DFT results

Heusler HfCo₂Sn was studied in DFT (LDA), where its magnetic moment equals 0.3 Bohr magnetons per atom. Experimentally, it has a saturation moment per atom of 0.393 μB (Heusler).